* ZrCuIn [F-43m]: GAM volume 21 Å³ per atom
* Li<sub>2</sub>Sr<sub>2</sub>PSb [P-6m2, No. 187]: HSE volume 25 Å³ per atom
* Ga<sub>2</sub>AlB<sub>2</sub>N<sub>5</sub> [R3m, No. 160]: r²SCAN+rVV10+SOC volume 9 Å³ per atom
* LaMn<sub>2</sub>Ge<sub>2</sub>N [Cmmm, No. 65]: PET-OMat-S (machine-learned potential) volume 16 Å³ per atom